{"compound": "Ba₄CaSb₃O₁₂", "space_group": "Im-3m, no. 229", "method": "r2SCAN", "reflectivity for light of wavelength 450 nm [%]": 11, "reflectivity for light of wavelength 550 nm [%]": 9, "reflectivity for light of wavelength 633 nm [%]": 8, "reflectivity for light of wavelength 650 nm [%]": 8}
{"compound": "CsPbRhF₆", "space_group": "Imma, no. 74", "method": "r2SCAN", "n(Rh 4d) per atom summed over filled states": 7.1, "centroid of the occupied Rh 4d PDOS (E_VBM = 0) [eV]": -2.13, "n(F 2p) per atom summed over filled states": 5.6, "centroid of the occupied F 2p PDOS (E_VBM = 0) [eV]": -4.19}
{"compound": "Y₃AgAl₂", "space_group": "P4/mmm, no. 123", "method": "r2SCAN", "elastic shear modulus [GPa]": 35.6, "Young's modulus [GPa]": 90.7, "Poisson's ratio ν": 0.27, "crystallographic density Dx [g/cc]": 5.02, "bulk modulus B [GPa]": 66.9, "universal elastic anisotropy (AU)": 1.8}
{"compound": "TaPt₅", "space_group": "Cmmm, no. 65", "method": "r2SCAN", "real dielectric function ε1(633 nm)": 5.8, "imaginary part of the relative permittivity at 633 nm": 38}